DFT results

| Compound | Symmetry | Functional | Remark | Volume per atom [Å3/atom] |
|---|---|---|---|---|
| Pd₂Co₈Ni | C2/m, #12 | HSE06 | doubtful: the cell isn't fully relaxed | 12.7 |
| SrLaIr₂Ge₄ | Amm2, #38 | r2SCAN | - | 21.1 |